Calculated properties

At the DFT-r2SCAN level, a neutral Li vacancy in LiPtIn2 (Fm-3m) (32-atom cell) shows a density of states within about 0.4 eV of the Fermi level of 0.237 states/eV per atom. According to r2SCAN+SOC, a niobium dopant on a scandium site (NbSc) in rock salt scandium monoselenide (No. 225) (1 in 16) has a density of states within about 0.4 eV of the Fermi level of 0.595 states/eV per atom. At the DFT-PBEsol level, a neutral Rh vacancy in RhPd3 (Pm-3m) (32-atom cell) shows a density of states within about 0.4 eV of the Fermi level of 1.711 states/eV per atom. At the DFT-r2SCAN level, a manganese dopant on a molybdenum site (MnMo) (site 3 of 3) in Mo-Rh compound Mo3Rh5 (No. 38) (1 in 12) shows a density of states within about 0.4 eV of the Fermi level of 0.790 states/eV per atom, a spin polarisation near the Fermi level of 1.04 %, a net spin moment of the cell of 2.558 μB and a largest spin moment on one atom of 3.714 μB.